DFT results

Crystal & Theory & Length of the newly formed Nb–P bond in the first product [Å] & BO_Mayer(Nb–P) of the new bond in product 1 & First product's Hirshfeld charge on niobium [e] & d(H–F) of the new bond in the second product [Å] & H–F Mayer bond order in the second product (new bond) \\
\hline
protolytic elimination of HF from NbF$_5$ + PH$_3$ to form Nb(PH$_2$)F$_4$ in the gas phase & ωB97X-D3(BJ) & 2.48 & 1.12 & 0.99 & 0.93 & 0.97 \\